DFT results

oxygen vacancy in 1:1:2 amorphous In-Ga-Zn oxide (In:Ga:Zn cation ratio), 162-atom supercell, sample 7, EF at the CBM, referenced to ½O2 | DFT-HSE06 (remark: a learned potential made the glass; not checked against measurements) | min. E_f over sites (charge state +2) 2.42 eV | min. E_f over sites (charge state 0) 2.62 eV
N(CH3)2* + N2H4* → HN(CH3)2* + NH2NH* on W(110) | r2SCAN+rVV10//rev-vdW-DF2 (remark: not checked against measurements) | ΔE_rxn (species adsorbed separately) -0.62 eV
gaseous GaMe2(NC4H8)⁻, doublet, anion of: dimethyl(pyrrolidino)gallium | ωB97X-D3(BJ) (remark: the ion is at best metastable) | net atomic charge of gallium in the Hirshfeld scheme 0.09 e | Hirshfeld partial charge on each Me ligand -0.32 e | Hirshfeld charge on the pyrrolidino ligand -0.44 e | Hirshfeld ρs(Ga) 0.69 | unpaired spin population on each methyl ligand from Hirshfeld analysis 0.09 | Hirshfeld spin population on the pyrrolidino ligand 0.12
HfO2, struck Hf lattice atom, monoclinic baddeleyite structure, axes a < b < c, β = 99°, bonded to 7 O, 192-atom cell at 0 K, kicked about 3° off [100], 33° from pointing at a bonded neighbour, on a line that passes 1.1 Å from the O atom 1.7 Å ahead, one trajectory after a recoil of 14.3 eV | DFT-r2SCAN (remark: not checked against measurements; may be off, as a trajectory didn't conserve energy well) | trajectory's peak potential energy above that of the defect-free crystal 10.97 eV
clean (111) facet of Cu, reaction Hf(NEtMe)4 → C12H31HfN4* + H* (by C-H scission; Hf(NEtMe)4 = tetrakis(ethylmethylamido)hafnium) at a full inhibitor layer of acetic acid (bound by AcOH → C2H3O2* + ½ H2; 6.7 per nm²), less one molecule per cell,, cell footprint 1.48 nm², gas pressure set to 10 Pa | transition-state theory on r2SCAN+rVV10 (remark: not checked against measurements; a product has no bond to the surface, and might desorb; an unconfirmed saddle; the inhibitors move aside, over an unknown barrier; with estimated vibrations) | lg(k_rev/s⁻¹), T = 250 °C 7.0
the gas-phase dissociative electron attachment e⁻ + VOCl2 → VCl2 + O⁻ | r2SCAN-D4//ωB97X-D3(BJ) (remark: not checked against measurements) | thermodynamic threshold energy at 0 K 4.75 eV
free-standing (101) slab of polar orthorhombic (Pca21) ZrO2 with 8 cation layers, polarization along c, NH substituted for O on both surfaces, 1 per surface per 37 Å² cell | one-shot HSE06 on r2SCAN+rVV10 orbitals and geometries (remark: not checked against measurements) | relative energy of the parent bulk polymorph, referenced to bulk monoclinic P21/c 62.4 meV per cation
B-Ta2O5 (space group C2/c), Pb on Ta's site | DD-RSH-CAM (remark: spin-orbit coupling matters here, and is left out; this method missed its lab check) | acceptor ionization energy (−/0) 1.85 eV | transition level ε(−/0) measured down from the CBM 3.80 eV | transition level ε(3−/−) measured from the VBM 4.03 eV | transition level ε(3−/−) measured down from the CBM 1.62 eV
amorphous InGaZnO4 (cooled at 3 K/ps), In atom (with a share of the trapped electrons; neighbours O at 2.13, 2.21, 2.24, 2.27 and 2.47 Å; nearest metal In at 2.84 Å; 5.51 Å from the defect) at an O vacancy holding one H (charge -1; as H on metal; the missing O was bonded to 1 In, 1 Ga and 2 Zn; nearest metals Zn at 1.6 Å, Zn at 1.9 Å, Ga at 2.2 Å, In at 2.6 Å and Ga at 3.0 Å) | LAK ΔSCF on r2SCAN geometries (remark: not checked against measurements; a learned potential made the glass; metals trap two of the electrons, and in HSE06 such forms are almost never as stable as charge +1; without the cell's charged background, about 0.2 eV higher per unit of positive charge) | In 3d binding energy relative to the average for indium in the defect-free film -0.59 eV
reaction Mo(CH2CHCH2)(Cp)* → Mo(Cp)* + CH2CHCH2* on Mo(110) | harmonic transition-state theory on r2SCAN+rVV10//rev-vdW-DF2 (remark: the same calculation in rev-vdW-DF2 missed its lab check on barriers) | log₁₀ of the forward rate constant kf (s⁻¹) at 200 °C 6.3 | log₁₀ of the forward rate constant kf (s⁻¹) at 300 °C 7.5 | log₁₀ of the forward rate constant kf (s⁻¹) at 400 °C 8.4 | log10(k_rev/s⁻¹) at 300 °C, per site at unit coverages 5.2
MeOH adsorbed on bare β-Si3N4(0001), coverage 0.67 per nm², reacted: split into CH3O (on Si) and H (on N), 1 O-H bond opened | r2SCAN+rVV10 (remark: the surface is metastable, as it has a lower form) | d_min(O_ads-Si_surf) 1.60 Å | d_min(H_ads-N_surf) 1.01 Å
bixbyite In2O3, Mg interstitial defect, defect charge +2, carrier-phonon scattering not included | PBEsol (partly with r2SCAN force constants) + T-matrix and Boltzmann transport (remark: the same calculation in r2SCAN missed its lab check on dopants that give free carriers; the defect's scattering is probably a little low) | lattice contribution to the thermal conductivity at room temperature with 1 × 10¹⁷ defects per cm³ 12.8 W m-1 K-1 | κ_lat(300 K) at a defect concentration of 1×10¹⁸ cm⁻³ 12.8 W m-1 K-1 | lattice thermal conductivity at room temperature for a defect concentration of 1 × 10¹⁹ cm⁻³ 12.5 W m-1 K-1 | lattice thermal conductivity κL (300 K, 1e20 defects/cm³) 10.9 W m-1 K-1 | κph (T = 300 K, n_def = 1 × 10²¹ cm⁻³) 7.14 W m-1 K-1